DFT results

* Zr4WC5 (R-3m), +2% biaxial strain in the (0001) plane: PET-OMAD-S (machine-learned potential) strain energy 13.57 meV per atom, average in-plane normal stress (+ tensile, − compressive) 8.819 GPa
* wurtzite AlN (P63mc), +2.25% shear strain between [0001] and [1-100]: MEAM (force field) strain energy 1.135 meV per atom, τ 1.545 GPa
* HfZr2SnS8 (C2/m), +3% biaxial strain in the (001) plane, other dimensions held: PET-OMAD-S+D3(BJ) (machine-learned potential) strain energy 12.82 meV per atom, average in-plane normal stress (+ tensile, − compressive) 3.047 GPa
* orthorhombic TiGeO4 (Cmmm), (010) in-plane biaxial strain of -0.5%: GGA-PBE strain energy 0.962 meV per atom, average in-plane normal stress (+ tensile, − compressive) -3.005 GPa